Simulation summary

Compound & Method & Bulk modulus [GPa] \\
\hline
rock-salt scandium monoselenide & MACE-MPA-0 (machine-learned potential) & 72 \\